Calculated properties

Formula  Case  Method  Remark  Result
vacancy-compensated Be-doped Hf0.5Zr0.5O2 (monoclinic, P21/c) with 3.12% Be on cation sites and 1.56% vacancies on O sites  coherent with the (001) plane of the polar phase at 0% biaxial strain, in its own most stable orientation, one SQS supercell (Zr16Hf15BeO63)  DFT-LDA  not checked against measurements  calculated band gap Eg (counting any defect levels) 3.61 eV
Si dangling bond (backed by two N and one O) with B in place of the Si near the interface of Si4O5N2 on Si(001)  d_int = 4.1 Å (in a-Si4O5N2, from interface #1)  HSE06 hybrid DFT  one site in one model  net spin moment, q = 0 0.00 Bohr magnetons; minimum bond length at the B atom (B–O bond), charge state 0 1.369 Å; IAO partial charge on B (charge state 0) 0.56 e
cleavage of free InCl2(AsH3)⁺ into InCl2 and AsH3 with the charge remaining on InCl2  -  ωB97M-V//ωB97X-D3(BJ)  not checked against measurements  D(0 K) 1.42 eV
glassy InGaZnO4  O atom (bonded to 1 In, 2 Ga and 1 Zn; 3.49 Å from the defect) at interstitial H (charge -1; as H on metal; nearest metals Zn at 1.6 Å, In at 2.0 Å, Zn at 2.5 Å, Zn at 2.5 Å and Ga at 3.0 Å)  r2SCAN meta-GGA  such values missed their lab check; a learned potential made the glass; usually not the lowest form at this charge  oxygen-17 quadrupolar coupling C_Q -3.37 MHz; quadrupolar asymmetry 0.59
bare TiC(100)  butanethiol adsorbed, 1.21 nm² cell  transition-state theory on r2SCAN+rVV10  not checked against measurements  Arrhenius Ea for molecular desorption at 250 °C 0.93 eV; log10(ν_des / s⁻¹) for desorption of the intact molecule at 250 °C 17.5; log10 of the rate coefficient for molecular desorption in s⁻¹ at 150 °C 6.4; log10 of the rate coefficient for molecular desorption in s⁻¹ at 250 °C 8.6; log10 of the rate coefficient for molecular desorption in s⁻¹ at 350 °C 10.0; log10 of the rate coefficient for molecular desorption in s⁻¹ at 450 °C 11.0
decomposition of surface-bound AlHCl2 to surface-bound AlHCl and chlorine adatom on Ru(0001)  -  harmonic transition-state theory on r2SCAN+rVV10//rev-vdW-DF2  the same calculation in rev-vdW-DF2 missed its lab check on barriers; the saddle is mainly another motion than the bond's breaking  lg(k_fwd/s⁻¹) at 200 °C 11.6; lg(k_fwd/s⁻¹) at 300 °C 11.7; lg(k_fwd/s⁻¹) at 400 °C 11.8; log10(k_rev/s⁻¹) at 300 °C, per site at unit coverages 8.4; log₁₀ of the surface reaction probability per collision from the gas phase at 300 °C 0.0
Ni(dmap)2 adsorbed on Ni/Si-terminated NiSi(111) precovered with 2.6 Si per nm²  1.54 nm² cell, dmap: 1-dimethylamino-2-propoxide  rev-vdW-DF2  this method missed its lab check on clean surfaces  E_ads (negative if bound) -1.84 eV
α-cristobalite SiO2(101) with 4.9 single silanols per nm²  etch step (*O)SnF3 + HF(g) + H2O(g) → *OH + H2O(g) + SnF4(g) (HF breaking the last Sn-O back bond, with H2O as the proton's relay; once the site has reacted with 2 HF; Sn in place of the reacting Si atom; the site also has a dative bond to *OH), 1.63 nm² cell  HSE06-D3(BJ)//r2SCAN+rVV10  not checked against measurements  E(separated products) − E(separated reactants) at the best site found 0.96 eV